DFT results

[MS0] ordered Zn0.25Cd0.5Hg0.25S0.75Se0.25 [Pm, No. 6]: mean electron effective mass = 0.10 electron masses
[optB88-vdW] BiSbTe2Cl2 [Pm]: mean electron effective mass = 0.18 electron masses
[DFT-r2SCAN] KGaTe2 [I4/mcm, No. 140]: mean electron effective mass = 0.29 electron masses
[PBEsol+SOC] HIrS2 [P3m1, No. 156]: mean electron effective mass = 0.48 electron masses
[DFT-r2SCAN] YTiNO2 [I212121, No. 24]: mean electron effective mass = 0.82 electron masses
[TASK] MgIn2SeSTe2 [P1]: mean electron effective mass = 0.31 electron masses
[DFT-PBEsol] K2PI5 [I4mm, No. 107]: mean electron effective mass = 0.46 electron masses
[DFT-r2SCAN] KCuF2 [R-3m, No. 166]: mean electron effective mass = 1.17 electron masses
[DFT-r2SCAN] CaMnS2O8 [C2/m, No. 12]: mean electron effective mass = 2.14 electron masses
[DFT-PBEsol] Rb2TiCl4Br2 [I4/mmm] (remark: doubtful): mean electron effective mass = 1.98 electron masses
[DFT-r2SCAN] Ba2SrPbSe4 [P2/m, No. 10] (remark: doubtful): mean electron effective mass = 0.45 electron masses
[HSE12] CsAg2ScP2O8 [P-3m1, No. 164]: mean electron effective mass = 0.48 electron masses
[DFT-HSE06] Cu2ZnGeSeS3 [Cm, No. 8]: mean electron effective mass = 0.18 electron masses
[DFT (LDA)] RaPbSO6 [P312, No. 149]: mean electron effective mass = 0.39 electron masses
[mBEEF] ordered Rb2KAu2Br0.5Cl0.5 [Imm2, No. 44]: mean electron effective mass = 0.43 electron masses
[DFT-PBEsol] MgZn2Se3 [P3m1, No. 156]: mean electron effective mass = 0.11 electron masses